Computed values

TaSeS (space group R3m, rhombohedral) was studied in r2SCAN+rVV10, where its volume equals 21.0 Å³/atom. Within DFT-r2SCAN, Ni6InAs (space group P4/mmm, tetragonal) is found to have a volume of 11.8 Å³/atom.